* hafnium zirconium oxide (HfZrO4) (P-4m2), under 5 GPa: GGA-PBEsol static dielectric constant κ 40; vs measured: Hf0.5Zr0.5O2 (alloy, mixed orthorhombic/tetragonal): static permittivity = 36 (298 K, 10 nm ALD film, oxygen-rich (10 s ozone dose), 1 kHz, zero bias, small-signal capacitance)
* cubic CeO2: GGA-PBEsol static dielectric constant κ 28; vs measured: static permittivity = 26 (cubic)
* Rb2Sc2F4Br3Cl (I4mm): r2SCAN+D3(BJ) static dielectric constant κ 7
* Ga2S2Te (I41md): GGA-PBEsol static dielectric constant κ 10
* Be2SeTe (P-4m2): SG4 static dielectric constant κ 8
* Hf2PtNiGe2 (P-4m2): GGA-PBEsol (remark: doubtful) static dielectric constant κ 22
* LaSbO4 (I41/a): r²SCAN static dielectric constant κ 18
* sodium radium tin selenide (Na2RaSnSe4) (I-42m): GGA-PBEsol static dielectric constant κ 12
* CdKClBr2 (P21/m), at the lattice parameters of RbCdClBr2: GGA-PBEsol static dielectric constant κ 9
* magnesium cadmium zinc oxide (MgCdZn2O4) (P-42m): r²SCAN (remark: doubtful) static dielectric constant κ 9
* magnesium vanadium oxide (Mg3V2O8) (R-3m): GGA-PBEsol static dielectric constant κ 9; vs measured: Mg3V2O8 (Cmce): static permittivity = 9.4 (ceramic, microwave frequency)
* Zn2K3RbAs2H2 (Pm), uniaxial [001] strain of -3.6%: GGA-PBEsol static dielectric constant κ 10